DFT results

We ran PBE+U on VBiO2F2 [C2/c] and found that its formation energy is -2.54 eV per atom. When a 2D sheet of TiSn2Se6 (uniaxial Δa/a0 = -3%, with a the shortest lattice vector) is calculated with GGA-PBE, the lattice constant a is 3.603 Å, the lattice constant b is 20.16 Å, the mean distance to the nearest neighbour is 2.633 Å, the height between the outermost atoms is 3.278 Å, the shortest distance from Sn to its first shell of neighbours is 2.684 Å and the longest distance from Sn to its first shell of neighbours is 2.782 Å. We ran GGA-PBE on Mn2SO4 [P2/c] and found that its hole mass (harmonic mean over directions) is 0.570 m_e and its largest spin moment on one atom is 4.043 μB. We ran MACE-MPA-0 (machine-learned potential) on ScInGa2N4 [Pm] (+3% uniaxial deformation along [100]) and found that its energy relative to the unstrained cell is 6.659 meV/atom and its uniaxial stress, positive in tension is 5.410 GPa. We ran PET-MAD-S 1.6 (machine-learned potential) on MoZrN2 [Pnnm] and found that its lowest optical phonon at the zone centre (negative if imaginary) is 63.41 cm⁻¹. When Nb6InSn [Pm-3] is calculated with GGA-PBE, the volume is 18.9 Å³ per atom. When TiVSi4 [Amm2] (uniaxial ε_[001] = +3%, ε⊥ = 0) is calculated with GGA-PBE, the density of states within about 0.2 eV of the Fermi level is 0.548 states/eV per atom, the energy relative to the unstrained cell is 6.032 meV/atom and the uniaxial stress, positive in tension is 4.879 GPa. When a sheet of TiWS2Se2 is calculated with GGA-PBEsol, the work function is 5.69 eV.